DFT results

r2SCAN meta-GGA gives ordered Mg0.5Cd0.5Ge0.5Si0.5O3 (R3, no. 146) (-1.5% (0001) biaxial strain) a cell volume per atom of 9.9 Å³ per atom.